## HfZrO4 in I41/a
r²SCAN+rVV10 results
remark: doubtful: it includes the strain energy of another functional's geometry
energy relative to the Pmmn phase: -0.43 meV per atom

## trigonal Ni3PtSi2 in No. 164
DFT-PBE results
formation enthalpy: -0.5 eV atom⁻¹

## cubic AgMn3Cr4O12 in No. 204
PBE+U results
volume: 10 Å^3/atom

## SnSiO4 in C2, -2.4% biaxial strain in the (010) plane
PBE+D3(BJ) results
volume: 16 Å^3/atom

## Al2PSb in P3m1
PET-OMAD-S+D3(BJ) (machine-learned potential) results
volume: 24 Å^3/atom

## trigonal ordered W0.375Mo0.625N in No. 164
PW91 results
remark: doubtful: it includes the strain energy of another functional's geometry
formation enthalpy: -0.4 eV atom⁻¹

## cubic SnInLi2 in No. 225, pressurized to 2 GPa
DFT (LDA) results
volume: 18 Å^3/atom

## trigonal HgMg2SeTe2 in No. 156
WC results
C13: 28.82 GPa
C33: 59.74 GPa
C44: 9.61 GPa
Poisson's ratio (Voigt–Reuss–Hill average): 0.366
longitudinal wave velocity of the polycrystalline aggregate: 3.378 km s⁻¹
transverse acoustic velocity vT in polycrystalline form: 1.555 km s⁻¹

## hexagonal Nb5TaAs6 in No. 187
optB88-vdW results
D(E) averaged from about 0.4 eV below to about 0.4 eV above EF: 0.325 states/eV per atom

## rhombohedral NbBSi2 in No. 160
DFT-PBE results
D(E) averaged from about 0.2 eV below to about 0.2 eV above EF: 0.417 states/eV per atom
mean Fermi velocity ⟨vF⟩: 5.284 10⁵ m/s

## cubic ordered Sr0.5Ca0.5 in No. 221
PET-OMat-S (machine-learned potential) results
formation enthalpy: 0.0 eV atom⁻¹

## LaTiO3 in P-3m1
PBEsol+U results
net spin moment: 0.2 μB/atom
experiment: LaTiO3 (phase not stated): saturation moment per atom 0.0014 μB (polycrystal, 4.2 K, weak ferromagnet, approximate value)

## rhombohedral ordered ZnIn0.5Al1.5O4 in No. 166, shear strain of +3.6% between the [1-100] and [0001] directions
DFT-PBEsol results
calculated VBM–CBM gap: 2.7 eV

## tetragonal ordered Si0.5Ge0.5 in No. 119
GFN1-xTB (tight binding) results
volume: 18 Å^3/atom

## orthorhombic MoNbSe4 in No. 51, pressurized to 2 GPa
r²SCAN+rVV10 results
calculated VBM–CBM gap: 0.0 eV

## PbSc2Te4 in R-3m
DFT (LDA) results
compression modulus: 36 GPa